PET-OMat-S (machine-learned potential) predicts that Zr4CN3 [#166] ((0001) in-plane biaxial strain of +2.4%, no out-of-plane cell relaxation) has an energy relative to the unstrained cell of 23.17 meV/atom and a mean in-plane stress, positive in tension of 11.90 GPa. non-SCC DFTB (tight binding) gives stishovite (SiO2) [P42/mnm] (-3% uniaxial strain along [100]) an energy relative to the unstrained cell of 6.619 meV/atom and a uniaxial stress, positive in tension of -9.466 GPa. PBEsol predicts that SnSi3 [P-4m2] (+1% biaxial strain in the (110) plane) has an energy relative to the unstrained cell of 1.809 meV/atom and a mean in-plane stress, positive in tension of 1.253 GPa. PBE+D3 gives monoclinic InSe [C2/m] (+2.25% biaxial strain in the (010) plane, other dimensions held) (remark: doubtful: it relaxed to a cell whose proportions differ from the given one's by over 8%) an energy relative to the unstrained cell of 7.117 meV/atom and a mean in-plane stress, positive in tension of 1.725 GPa. PET-OMAD-S (machine-learned potential) predicts that Al3P2As [#156] (ε_[1-100] = -0.75%, uniaxial) has an energy relative to the unstrained cell of 0.394 meV/atom and a uniaxial stress, positive in tension of -0.793 GPa. PET-OMat-S (machine-learned potential) predicts that TiHf2NbC4 [C2/m] (+0.8% biaxial strain in the (100) plane) has an energy relative to the unstrained cell of 2.316 meV/atom and a mean in-plane stress, positive in tension of 3.913 GPa. AM05 gives ThCoGa4 [#63] (ε_[001] = -4.5%, uniaxial) an energy relative to the unstrained cell of 14.10 meV/atom and a uniaxial stress, positive in tension of -5.978 GPa. MACE-MPA-0+D3(BJ) (machine-learned potential) gives Hf2Zr2S3Se5 [#156] ((0001) in-plane biaxial strain of +3%, no out-of-plane cell relaxation) an energy relative to the unstrained cell of 17.52 meV/atom and a mean in-plane stress, positive in tension of 3.743 GPa.